With r²SCAN, we obtain for TiNiRuRh in Pmmm a reflectance at 450 nm of 66 %, a reflectance at 550 nm of 67 %, a reflectance at 633 nm of 64 % and a reflectance at 650 nm of 64 %.